First-principles data

Q: What does HSE06 ΔSCF on r²SCAN+rVV10 geometries give for a surface O atom (bonded to 2 Ga, and to B of the adsorbate; 0.4 Å below the adsorbate-free surface's top heavy atom) beside intact adsorbed BCl3 on bare amorphous InGaZnO4 (coverage 0.86 per nm²) (remark: its lab check passed, but had no case like this; one small patch, and a learned potential made the glass; partly dissociated, with a bond stretched by over 18%; at best metastable, as a reacted form is lower)?
A: The O 1s binding energy (referenced to the vacuum level of the adsorbate-free surface, calibrated to one measured line) is 537.88 eV and the O 1s binding energy shift relative to the substrate peak is 1.83 eV.

Q: What does r²SCAN+rVV10 give for AlCl3 adsorbed on Pt(111), with a quarter layer of O in fcc hollows (2×2) (coverage 0.94 per nm², intact)?
A: The adsorbate net charge from Bader analysis is 0.24 e and the ΔΦ is 0.57 eV.

Task: estimate the B2GP-PLYP-D3(BJ)//ωB97X-D3(BJ) result for H⁺ fragment ion production via e⁻ + HfHCl → HfCl + H⁺ + 2e⁻ in the gas phase (remark: not checked against measurements; spin-contaminated).
Answer: thermochemical threshold at 0 K 16.35 eV

Task: estimate the r²SCAN result for H substituting for Al in an off-center position in tetragonal Al$_3$Nb (I4/mmm, #139) (Al sublattice 4d, Strukturbericht D0_22) (remark: not checked against measurements).
Answer: ΔE$_f$ relative to the most stable H site (Al-rich limit set by E$_f$ = 0 for a native defect) 2.65 eV, ΔE$_f$ relative to the most stable H site (Nb-rich limit set by E$_f$ = 0 for a native defect) 1.25 eV and E$_f$ − E$_f$,min for H sites at mid-range chemical potentials 1.80 eV